{"formula": "manganese sitting on gallium or indium sites where the In₀.₅Ga₀.₅As layer meets the underlying InP(001)", "case": "1.43 x 10^14 cm^-2", "xc": "HSE06", "energy relative to the main interface site (in place of In, in the interior of InP) [eV]": 0.10, "energy relative to the main interface site (in place of In, in the first atomic layer of InP) [eV]": 0.01, "energy relative to the main interface site (in place of Ga, in the second atomic layer of In0.5Ga0.5As) [eV]": 0.00, "energy relative to the main interface site (in place of Ga, in the interior of In0.5Ga0.5As) [eV]": -0.05}
{"formula": "Sn substituting for Si at the TiSi(001)/Si(111) interface", "case": "1.95 x 10^14 cm^-2", "xc": "r2SCAN", "remark": "the contact is strongly strained; an idealized interface; this method failed its lab check", "energy relative to the main interface site (in place of Si, in the interior of Si) [eV]": 0.48, "energy relative to the main interface site (in place of Si, in the sixth atomic layer of Si) [eV]": 0.46, "energy relative to the main interface site (in place of Si, in the third atomic layer of Si) [eV]": 0.41, "energy relative to the main interface site (in place of Si, in the second atomic layer of Si) [eV]": 0.29, "energy relative to the main interface site (in place of Si, in the first atomic layer of Si) [eV]": 0.00, "energy relative to the main interface site (in place of Si, in the interior of TiSi) [eV]": 1.06}
{"formula": "In_Si at the B-type NiSi₂/Si(111) interface", "case": "1.95 x 10^14 cm^-2", "xc": "r2SCAN", "remark": "an idealized interface; this method failed its lab check", "energy relative to the main interface site (in place of Si, in the interior of Si) [eV]": 0.81, "energy relative to the main interface site (in place of Si, in the sixth atomic layer of Si) [eV]": 0.81, "energy relative to the main interface site (in place of Si, in the third atomic layer of Si) [eV]": 0.79, "energy relative to the main interface site (in place of Si, in the second atomic layer of Si) [eV]": 0.80, "energy relative to the main interface site (in place of Si, in the first atomic layer of Si) [eV]": 0.71, "energy relative to the main interface site (in place of Si, in the first atomic layer of NiSi2) [eV]": 0.00}
{"formula": "In substituting for Ga at the Pt(311)/GaN(101̄0) interface", "case": "2.02 x 10^14 cm^-2", "xc": "r2SCAN", "remark": "an idealized interface; this method failed its lab check on Si and Ge", "energy relative to the main interface site (in place of Ga, in the interior of GaN) [eV]": 0.80, "energy relative to the main interface site (in place of Ga, in the sixth atomic layer of GaN) [eV]": 0.78, "energy relative to the main interface site (in place of Ga, in the third atomic layer of GaN) [eV]": 0.66, "energy relative to the main interface site (in place of Ga, in the second atomic layer of GaN) [eV]": 0.48, "energy relative to the main interface site (in place of Ga, in the first atomic layer of GaN) [eV]": 0.00}
{"formula": "P substituting for Ge at the NiGe(101)/Ge(111) interface", "case": "1.79 x 10^14 cm^-2", "xc": "HSE06", "remark": "an idealized interface; the same calculation in r2SCAN failed its lab check", "energy relative to the main interface site (in place of Ge, in the interior of Ge) [eV]": 1.29, "energy relative to the main interface site (in place of Ge, in the third atomic layer of Ge) [eV]": 0.93, "energy relative to the main interface site (in place of Ge, in the first atomic layer of NiGe) [eV]": 0.00, "energy relative to the main interface site (in place of Ge, in the interior of NiGe) [eV]": 0.23}
{"formula": "In in place of Ge or Si at the interface of Ge on Si(111)", "case": "1.95×10¹⁴ per cm²", "xc": "HSE06", "energy relative to the main interface site (in place of Si, in the interior of Si) [eV]": 0.45, "energy relative to the main interface site (in place of Ge, in the first atomic layer of Ge) [eV]": 0.08, "energy relative to the main interface site (in place of Ge, in the second atomic layer of Ge) [eV]": 0.00, "energy relative to the main interface site (in place of Ge, in the interior of Ge) [eV]": -0.05}
{"formula": "Pt in place of Ti at the interface of TiC(111) on 4H-SiC(0001)", "case": "3.05×10¹⁴ per cm²", "xc": "HSE06", "remark": "a lone dopant may differ; an idealized interface; the same calculation in r2SCAN failed its lab check on Si and Ge", "energy relative to the main interface site (in place of Ti, in the first atomic layer of TiC) [eV]": 0.00, "energy relative to the main interface site (in place of Ti, in the interior of TiC) [eV]": 2.08}
{"formula": "Mg in place of Ga at the interface of Au(001) on GaAs(001)", "case": "1.56×10¹⁴ per cm²", "xc": "r2SCAN", "remark": "an idealized interface; this method failed its lab check on Si and Ge", "energy relative to the main interface site (in place of Ga, in the interior of GaAs) [eV]": 0.90, "energy relative to the main interface site (in place of Ga, in the seventh atomic layer of GaAs) [eV]": 0.80, "energy relative to the main interface site (in place of Ga, in the third atomic layer of GaAs) [eV]": 0.51, "energy relative to the main interface site (in place of Ga, in the first atomic layer of GaAs) [eV]": 0.00}
{"formula": "substitutional Te at the SiO₂/Si(001) interface, Si site, dimer model", "case": "1.69 x 10^14 cm^-2", "xc": "r2SCAN", "remark": "another sort of site lies lower; energies inside the oxide are probably several eV too high; a lone dopant may differ; an idealized interface; this method failed its lab check", "energy relative to the main interface site (in place of O, in the interface) [eV]": -1.19, "energy relative to the main interface site (in place of Si, in the interior of SiO2) [eV]": 5.62, "energy relative to the main interface site (in place of O, in the interior of SiO2) [eV]": -0.59}
{"formula": "La in place of Ti at the interface of C49-TiSi2(010) on Si0.5Ge0.5(001)", "case": "1.62×10¹⁴ per cm²", "xc": "HSE06", "remark": "a lone dopant may differ; an idealized interface; the same calculation in r2SCAN failed its lab check", "energy relative to the main interface site (in place of Ti, in the second atomic layer of C49-TiSi2) [eV]": 0.00, "energy relative to the main interface site (in place of Ti, in the interior of C49-TiSi2) [eV]": 3.40}
{"formula": "boron replacing germanium or silicon at the interface of NiSi₀.₅Ge₀.₅(101̄) on Si₀.₅Ge₀.₅(111)", "case": "1.88 x 10^14 cm^-2", "xc": "r2SCAN", "remark": "an idealized interface; this method failed its lab check", "energy relative to the main interface site (in place of Si, in the interior of Si0.5Ge0.5) [eV]": 0.63, "energy relative to the main interface site (in place of Ge, in the interior of Si0.5Ge0.5) [eV]": 0.64, "energy relative to the main interface site (in place of Si, in the sixth atomic layer of Si0.5Ge0.5) [eV]": 0.53, "energy relative to the main interface site (in place of Si, in the third atomic layer of Si0.5Ge0.5) [eV]": 0.35, "energy relative to the main interface site (in place of Ge, in the first atomic layer of Si0.5Ge0.5) [eV]": 0.00, "energy relative to the main interface site (in place of Ge, in the first atomic layer of NiSi0.5Ge0.5) [eV]": 0.18}
{"formula": "interfacial La_Si in the abrupt model of SiO₂ on Si(110)", "case": "1.59 x 10^14 cm^-2", "xc": "r2SCAN", "remark": "energies inside the insulator are largely the cost of charging the slab; an idealized interface; this method failed its lab check", "energy relative to the main interface site (as an interstitial, in the interior of SiO2) [eV]": 1.41}
{"formula": "hydrogen on an interstitial interface site of a PtSi(110) film on Si(111)", "case": "1.3 x 10^14 cm^-2", "xc": "HSE06", "remark": "another sort of site lies lower; a lone dopant may differ; an idealized interface; the same calculation in r2SCAN failed its lab check", "energy relative to the main interface site (as an interstitial, in the interior of Si) [eV]": 1.45, "energy relative to the main interface site (as an interstitial, in the interface) [eV]": 0.00, "energy relative to the main interface site (in place of Pt, in the interface) [eV]": -0.20, "energy relative to the main interface site (as an interstitial, in the interior of PtSi) [eV]": 1.22}
{"formula": "Sn in place of Si at the interface of Sc3Si5(11-20) on Si(001)", "case": "1.12×10¹⁴ per cm²", "xc": "r2SCAN", "remark": "an idealized interface; this method failed its lab check", "energy relative to the main interface site (in place of Si, in the interior of Si) [eV]": 0.65, "energy relative to the main interface site (in place of Si, in the seventh atomic layer of Si) [eV]": 0.58, "energy relative to the main interface site (in place of Si, in the third atomic layer of Si) [eV]": 0.52, "energy relative to the main interface site (in place of Si, in the first atomic layer of Si) [eV]": 0.00, "energy relative to the main interface site (in place of Si, in the first atomic layer of Sc3Si5) [eV]": 0.25, "energy relative to the main interface site (in place of Si, in the interior of Sc3Si5) [eV]": 0.45}
{"formula": "Te impurity on the Si site at the interface between C54-phase TiSi₂(111) and Si(001)", "case": "1.12 x 10^14 cm^-2", "xc": "r2SCAN", "remark": "an idealized interface; this method failed its lab check", "energy relative to the main interface site (in place of Si, in the interior of Si) [eV]": 1.95, "energy relative to the main interface site (in place of Si, in the seventh atomic layer of Si) [eV]": 1.85, "energy relative to the main interface site (in place of Si, in the third atomic layer of Si) [eV]": 0.45, "energy relative to the main interface site (in place of Si, in the second atomic layer of Si) [eV]": 0.35, "energy relative to the main interface site (in place of Si, in the first atomic layer of Si) [eV]": 0.00, "energy relative to the main interface site (in place of Si, in the second atomic layer of C54-TiSi2) [eV]": 0.25}
{"formula": "Cl as an interstitial at the interface of AlAs on GaAs(001)", "case": "1.56×10¹⁴ per cm²", "xc": "r2SCAN", "energy relative to the main interface site (as an interstitial, in the interior of GaAs) [eV]": 0.35, "energy relative to the main interface site (as an interstitial, in the interface) [eV]": 0.00, "energy relative to the main interface site (as an interstitial, in the interior of AlAs) [eV]": 0.02}